crystal; method; remark; substitutional incorporation energy (B source: gaseous BH3 minus 3/2 H2, Si sink: crystalline Si) [eV]; segregation energy relative to the equivalent site 4.6 Å below the surface (negative if this site is favored) [eV]
Si-terminated NiSi2(111) with one Si atom in the surface plane replaced by B; BEEF-vdW on rescaled rev-vdW-DF2 geometries; the same calculation in rev-vdW-DF2 missed its lab check on pure metals; 0.35; -0.30